Simulation summary

With PBEsol ΔSCF on r²SCAN+rVV10 geometries, we obtain for a surface Co atom (bonded to 9 Co, and to Cl of the adsorbate; 0.1 Å above the adsorbate-free surface's top heavy atom; one of 4 alike) beside intact adsorbed WCl5 on bare Co(0001) slab (coverage = 1.19/nm2) (remark: its lab check passed, but had no case like this; about the mean of a spin-split line) a cobalt 2p3/2 core-electron binding energy shift (ΔCEBE) from the same level in the substrate of -0.24 eV.